Q: What does DFT-r2SCAN give for half-Heusler MgNiBi?
A: The total magnetic moment per atom is 0.00 μB/atom.